a-Si3N4 with 4.3 NH2/nm² and 4.3 NH/nm², Mo(CO)6 adsorbed on a full inhibitor layer of acetylacetone (enol) (bound by Hacac + NH2* → C5H7O2* + NH3; 3.4 per nm²), less one molecule per cell,, A = 1.16 nm² per cell / r2SCAN+rVV10 (remark: one patch of a glass that a learned potential made; the slab has a lower form) / minimum O(molecule)–H(surface) distance: 2.28 Å / elevation of the precursor's Mo above the highest non-hydrogen atom of the undisturbed layer: 0.7 Å / Bader net charge of the adsorbate: -0.04 e
face-centered cubic Ag, Au–vacancy pair moving on the Ag sublattice, path: the lowest for long-range travel / DFT-PBEsol / Em: 0.83 eV
AlH2(ads) → AlH(ads) + H(ads) on the Ru(0001) surface / r2SCAN+rVV10//rev-vdW-DF2 (remark: this method puts whole depositions too far uphill) / surface reaction energy ΔE, each adsorbate in its own cell: -0.15 eV
adatom of rhodium on the Rh–Si-terminated (010) facet of RhSi in the MnP structure, unreconstructed surface / DFT-r2SCAN (remark: this method missed its lab check on pure metals' adatoms) / migration energy barrier in the [100] direction: 1.10 eV / Q∥ (E_f + Em) for diffusion parallel to [100], stoichiometric crystal at 300 °C: 1.50 eV
SiO2 (amorphous, 4.1 surface OH per nm²), C atom (in C3H9O3Si; bonded to 3 H and O; one of 3 alike) of the adsorbed product of the step O-H* + SiPh(OMe)3 → O-Si(OMe)3* + C6H6, areal coverage of 0.69 per square nanometer / PBEsol ΔSCF on r2SCAN+rVV10 geometries (remark: not checked against measurements; one small patch, and a learned potential made the glass; the surface is metastable, as it has a lower form; the product may have lower forms) / core-level C 1s binding-energy shift (relative to C bonded to 3 H and O in gaseous SiPh(OMe)3): 0.00 eV
pre-reaction complex for Mo(CO)5 + Si(NH2)(OSiH3)3 → MoH(NHSi(OSiH3)3)(CO)5 in the gas phase, singlet; second reactant: a molecular model of an amino group on oxide; surface modeled: silicon oxynitride / r2SCAN-D4//ωB97X-D3(BJ) (remark: not checked against measurements) / enthalpy minus the summed enthalpies of the isolated reactants, all at 298 K: -118.7 kJ/mol
Ir(111)-(2×2) with 0.25 ML of O in fcc sites, C atom (bonded to 3 H and Si; one of 3 alike) of intact adsorbed SiMe3(OMe), areal coverage of 0.98 per square nanometer / r2SCAN on r2SCAN+rVV10 geometries (remark: a bond of the surface opens) / Bader atomic charge q(C) in the electronic ground state: -0.70 e / spread of initial-state C 1s binding-energy shifts over like sites (maximum minus minimum): 0.21 eV
the gas-phase dissociative ionization e⁻ + ZrF(NMe2) → Zr(NMe2)⁺ (rearranged) + F + 2 e⁻ / ωB97M-V//ωB97X-D3(BJ) (remark: not checked against measurements; a ground state's spin is unsure) / thermochemical threshold at 0 K: 12.34 eV
reaction Rh(acac)3* → Rh(acac)2* + acac* on Rh(111) precovered with 2.5 CH3 per nm², 1.57 nm² cell, acac: acetylacetonate / optB88-vdW//rev-vdW-DF2 (remark: the same calculation in rev-vdW-DF2 missed its lab check on clean surfaces' barriers; the layer rearranges into a higher form than its reference, and a lower one may exist; the search may have missed a lower arrangement of the layer; DFT didn't follow the whole path; the saddle is mainly another motion than the bond's breaking) / activation barrier relative to the adsorbed reactant: 1.06 eV
a-InGaZnO4, O atom (bonded to 1 Ga and 2 Zn; 3.04 Å from the defect) at an O vacancy (charge +2; the missing O was bonded to 1 In and 3 Zn; nearest metals Zn at 2.2 Å, In at 2.2 Å, Zn at 2.4 Å, Zn at 2.5 Å and Zn at 3.3 Å) / DFT-r2SCAN (remark: not checked against measurements; a learned potential made the glass; without the cell's charged background, about 0.2 eV higher per unit of positive charge; with the core hole its sign may differ) / initial-state O 1s core-level shift (CLS) from the mean O binding energy in the defect-free film: -0.14 eV / change in the atom's initial-state O 1s binding energy on introducing the defect: 0.58 eV
gas-phase reaction AsFCl2 → AsCl2 + F / a collision-limit estimate on ωB97M-V//PBE0-D3(BJ) (remark: not checked against measurements) / common logarithm of an upper bound on the high-pressure-limit rate constant in s⁻¹ at 200 °C: -31.4 / common logarithm of an upper bound on the high-pressure-limit rate constant in s⁻¹ at 300 °C: -22.9 / common logarithm of an upper bound on the high-pressure-limit rate constant in s⁻¹ at 400 °C: -17.0
TaNi3 intermetallic (P21/m), r2SCAN-relaxed structure, a < b < c / DFT-r2SCAN / ρλ (constant λ, from direction-averaged σ): 20.9 ×10⁻¹⁶ Ω m²
H-saturated Si(100)-2×1 (two H per dimer, one on each Si), band of the symmetric C-H stretch of CH3 bonded to Si (3 modes per cell) at the reacting site after the step Si-H* + SiMe3Cl → Si-SiMe3* + HCl, in-plane cell area of 1.2 nm² / rev-vdW-DF2 (remark: the product may have lower forms) / average bond length for the stretching mode: 1.103 Å
niobium arsenide NbAs (I41md), freestanding 0.62-nm-diameter nanowire oriented along the [100] direction, 6 atoms per unit cell, composition Nb3As3 / DFT-r2SCAN (remark: this method missed its lab check on elements' work functions) / work function: 4.29 eV
Al in place of one Ti atom 4.2 Å below the Si-terminated C49-TiSi2(021) surface, axes a < c < b / BEEF-vdW on rescaled rev-vdW-DF2 geometries (remark: the same calculation in rev-vdW-DF2 missed its lab check on pure metals; the real surface would probably be partly covered by its own adatoms) / substitution energy E_sub (Al on the Ti site, elemental solid reference states): 3.44 eV
gas-phase dissociation RhCp(PF3) → Rh(PF3) + Cp / B2GP-PLYP-D3(BJ)//ωB97X-D3(BJ) (remark: not checked against measurements; a ground state's spin is unsure) / bond strength (BDE, 0 K): 3.14 eV
trigonal LiNbO3, substitutional F impurity at the O site (FO) / DFT-r2SCAN / no. of unpaired electrons for defect charge +1: 0.0 / no. of unpaired electrons for defect charge 0: 1
an adlayer of NO on Ni/Si-terminated NiSi(111), 1.16 nm² cell / optB88-vdW//rev-vdW-DF2 (remark: not checked against measurements; the surface itself rearranges) / integral adsorption energy per adsorbate at 3.5 nm⁻² (negative if bound): -2.84 eV / integral adsorption energy per adsorbate at 4.3 nm⁻² (negative if bound): -2.79 eV / integral adsorption energy per adsorbate at 5.2 nm⁻² (negative if bound): -2.59 eV / integral adsorption energy per adsorbate at 6.9 nm⁻² (negative if bound): -2.32 eV / integral adsorption energy per adsorbate at 8.6 nm⁻² (negative if bound): -2.05 eV
rutile TiO2 (P42/mnm), B on O's site / DFT-HSE06 (remark: this charge state isn't settled) / minimum B–O interatomic distance in charge state +5: 1.48 Å / B displacement from the ideal lattice site, charge state +5: 1.78 Å / minimum B–O interatomic distance in charge state +4: 1.46 Å / B displacement from the ideal lattice site, charge state +4: 1.80 Å
Fe_W+V_Se defect complex in free-standing 2H-WSe2 single layer / rev-vdW-DF2 (remark: its spin or shape changed in this method; a lower bound, as the guest's own compounds aren't counted; not checked against measurements) / neutral defect formation energy (W-rich, Fe from bcc Fe): 3.04 eV / neutral defect formation energy (Se-rich, Fe from bcc Fe): 2.30 eV
(100) surface of β-ZrF4, reaction Zr* + 4 F* + 4 SiBr4(g) → Zr vacancy + ZrBr4(g) + 4 SiFBr3(g) at a top Zr atom (originally bonded to 6 F), surface area of 1.54 nm² per cell / r2SCAN+rVV10 (remark: this method missed its lab check on which materials etch) / overall reaction energy, normalized per atom removed: 1.95 eV
WSi2 (C11b), (112)[1-10] symmetric tilt GB, P on W site, one solute per 0.82 nm² of boundary area / RPBE (remark: not checked against measurements; the solute relaxes over 1 Å off that site) / segregation energy at the most stable site, relative to a substitutional site in bulk WSi2 (negative = favorable segregation): -2.16 eV
WOF4* + Si* → WOF3* + SiF* step on the (110) surface of W / harmonic transition-state theory on r2SCAN+rVV10//rev-vdW-DF2 (remark: the same calculation in rev-vdW-DF2 missed its lab check on barriers) / log10 of the forward rate coefficient in s⁻¹ per surface site at 200 °C, for unit coverages of the reactants: 7.8 / log10 of the forward rate coefficient in s⁻¹ per surface site at 300 °C, for unit coverages of the reactants: 8.7 / log10 of the forward rate coefficient in s⁻¹ per surface site at 400 °C, for unit coverages of the reactants: 9.3 / 300 °C reverse rate constant per site at unit coverages, log10(k/s⁻¹): -1.2
bare Mo(110), reaction [C5H7O2]* + Mo(CO)6 → [C5H7O2]Mo(CO)5* + CO at a full inhibitor layer of acetylacetone (enol) (bound by Hacac → C5H7O2* + ½ H2; 3.3 per nm²), 1.54 nm² cell, gas at 10 Pa / transition-state theory on rev-vdW-DF2//r2SCAN+rVV10 (remark: not checked against measurements; an unconfirmed saddle; with estimated vibrations) / activation energy for reaction out of the adsorbed state from the Arrhenius equation at 250 °C: 2.12 eV / log10 of the surface reaction rate constant relative to the adsorbed state, k in s⁻¹, T = 250 °C: -11.4 / log10 of the reverse rate constant in s⁻¹ at 250 °C: 6.3 / decadic logarithm of the reaction probability per incident molecule at 250 °C: -25.3
the gas-phase dissociation AlH2(NEtMe2)⁺ → AlH(NEtMe2)⁺ + H / ωB97M-V//ωB97X-D3(BJ) (remark: not checked against measurements) / dissociation energy at 0 K: 3.62 eV
self-trapped holes (a peroxide at charge +2) in amorphous In-Ga-Zn oxide (In:Ga:Zn = 1:4:1), on atoms within a few Å of an O site at the top of the valence band, originally bonded to Ga at 1.82 Å, Zn at 2.00 Å, In at 2.12 Å / HISS (remark: a learned potential made the glass; not checked against measurements, and a related check on crystals missed; one site in one model) / (+2/0) thermodynamic transition level below the conduction band edge: 2.85 eV / (+2/0) thermodynamic transition level above the valence band edge: 0.91 eV
8-formula-unit anatase TiO2 cell containing 1 B_Ti and 1 F_O, relaxed to zero stress, lowest-energy configuration sampled, SG P1, axes as in ideal anatase, a ≤ b / DFT-PBEsol (remark: the same calculation in r2SCAN+rVV10 missed its lab check; the cell is polar, so this may be a frozen ferroelectric's response) / soft-mode frequency along the a axis: 89 cm-1 / soft-mode frequency (E ∥ b): 224 cm-1 / wavenumber of the soft transverse optical phonon polarised along c: 391 cm-1 / Δε_soft/ε_ion along a: 0.12 / fraction of the b-axis ionic permittivity due to the soft mode: 0.16 / relative contribution of the soft mode to the lattice dielectric constant along c: 0.10
reaction GeOI⁺(g, rearranged) → GeO(g) + I⁺(g) / ωB97M-V//ωB97X-D3(BJ) (remark: not checked against measurements) / dissociation energy at 0 K: 2.52 eV
gaseous HfI2 / PBE0-D3(BJ) / singlet → triplet spin-state energy ΔE: 17.9 kJ/mol
180° ferroelectric domain wall lying in the (21-30) plane of wurtzite CuBr, IDB* inversion domain boundary, kinks every 2½ unit cells, wall step by motion of these kinks / r2SCAN+rVV10 (remark: this method missed its lab check) / domain-wall expansion (wall-normal): -17 pm
w-AlN, pair made of a vacancy on the N sublattice and a substitutional C impurity at the N site (VN–CN), charge -1, spin 1/2, about Cs symmetry, nucleus: N with 4 Al at 1.86 to 1.91 Å, 1.9 Å from the atom with the most spin, mean of 2 alike / r2SCAN on HSE06 geometries / atomic spin population (Voronoi partitioning): 0.036 electrons
gas-phase reaction ZnMe → Zn + Me / a collision-limit estimate on ωB97M(2)//PBE0-D3(BJ) (remark: not checked against measurements) / common logarithm of an upper bound on the high-pressure-limit rate constant in s⁻¹ at 200 °C: 7.4 / common logarithm of an upper bound on the high-pressure-limit rate constant in s⁻¹ at 300 °C: 8.8 / common logarithm of an upper bound on the high-pressure-limit rate constant in s⁻¹ at 400 °C: 9.7